TiNBr [P4/nmm] by r²SCAN+rVV10 -> enthalpy of formation -1.58 eV atom⁻¹
NaAl(CN<sub>2</sub>)<sub>2</sub> [Pnnm] by B3LYP -> high-frequency dielectric constant 3.18, lowest zone-centre optical mode frequency 77 1/cm, max. Gamma-point phonon frequency (incl. LO/TO splitting) 2305 1/cm
AlGeO<sub>3</sub> [P-31m], temperature: 300 by HSE -> component of the lattice thermal conductivity tensor along c at 300 K (DFT-HSE06, BTE) 33.78 W/mK
BaWO3F2 [P21/c] by r²SCAN -> magnetization M 0.00 μ_B/atom
Sc<sub>2</sub>(CN<sub>2</sub>)<sub>3</sub> [R-3c] by HSE -> enthalpy of formation -0.78 eV atom⁻¹
PbSn<sub>3</sub>O<sub>8</sub> [P2], wavelength: 355, thickness: 2000, diameter: 50, bias: 3, gap: HSE06, bands: semilocal by AMSET (on r²SCAN's bands) -> μ<sub>e</sub> in the photodiode 327.5 cm²/Vs, photodiode hole mobility μ<sub>h</sub> 2.4 cm²/Vs
L10 NiCu [P4/mmm] by r²SCAN -> transparency bandwidth above the lowest plasmon energy 0.00 eV, width of the photon-energy interval showing hyperbolic behaviour 0.00 eV, chroma √(a*² + b*²) 3, L* value 82, CIE a* 0.00, CIELAB yellow-blue coordinate b* 3
Cd2ZnBe7Te10 [P-4m2] by HSE -> calculated min. direct gap 2.30 eV
Bi<sub>2</sub>O<sub>2</sub>(TeO<sub>3</sub>) [P1] by r²SCAN -> high-frequency dielectric constant 5.23
CuAuAl2Te4 [I-42m], temperature: 600, bands: hse06, carriers: electrons, doping: 19 by AMSET without the carriers' screening of phonons (r²SCAN's bands fitted to HSE06's, with spin-orbit coupling) -> polar optical phonon scattering rate of electrons in the pure crystal at 600 K 35.3 per ps, thermoelectric power from AMSET for 10¹⁹ electrons/cm³ at 600 K -193 μV K⁻¹
FeAl [P4/mmm] by r²SCAN -> J<sub>s</sub> 0.00 T, Fermi-level spin polarization magnitude 0.00 %, magnetic energy difference ΔE = E<sub>other</sub> − E<sub>FM</sub> (lowest-energy other order) -180 meV per magnetic atom
La<sub>2</sub>RuOs<sub>3</sub> [R-3m] by r²SCAN+rVV10 -> atomic volume 19.0 A^3/atom
GeBr<sub>2</sub>Cl<sub>2</sub> [F-43m] by r²SCAN+D4 -> bulk modulus K 4 GPa
Sr<sub>4</sub>Si<sub>4</sub>C<sub>3</sub> [P2<sub>1</sub>], temperature: 300 by Boltzmann equation in the hybrid HSE06 -> average lattice thermal conductivity at 300 K from the Boltzmann transport equation (HSE06) 0.74 W/mK, min. principal κ<sub>L</sub> (300 K, BTE, HSE06) 0.58 W/mK, max/min LTC anisotropy at 300 K (DFT-HSE06 + BTE) 1.80, mean relative phonon linewidth at 300 K (BTE, HSE06) 4.52 %, coherence fraction κ<sub>C</sub>/κ<sub>L</sub> at 300 K (HSE06, BTE) 34.30 %
FeF4 [C2/c] by r²SCAN+U -> bulk modulus K 21 GPa
Na<sub>5</sub>Mn<sub>2</sub>GaF<sub>12</sub> [P-1] by HSE06, on the structure from r²SCAN+U -> high-frequency dielectric constant 2.00